AuCuAg2 [P4/mmm] / r2SCAN / ρ: 12.40 g/cm^3 / average nearest-neighbor distance ⟨dNN⟩: 2.795 Å / average nearest-neighbor distance around Cu (CN = 12): 2.826 Å / average nearest-neighbor distance around Ag (CN = 12): 2.826 Å
ordered Ti3In0.5Ga0.5O [Amm2, orthorhombic] / r2SCAN / ρ: 5.888 g/cm^3 / average nearest-neighbor distance ⟨dNN⟩: 2.223 Å / length of lattice vector a: 8.548 Å / b lattice parameter: 3.076 Å / unit-cell edge length c: 10.80 Å / average nearest-neighbor distance around Ga (CN = 8): 2.707 Å
PbGe4SeSTe3 [Cm] / r2SCAN / ρ: 6.064 g/cm^3 / average nearest-neighbor distance ⟨dNN⟩: 2.711 Å / length of lattice vector a: 34.03 Å / b lattice parameter: 4.131 Å / unit-cell edge length c: 7.785 Å / β (conventional cell): 97.06 deg
AcNaPb2Se4 [I-4m2, tetragonal] / HSE06 / ρ: 6.856 g/cm^3 / average nearest-neighbor distance ⟨dNN⟩: 3.079 Å / length of lattice vector a: 6.205 Å / unit-cell edge length c: 12.34 Å / average nearest-neighbor distance around Se (CN = 6): 3.096 Å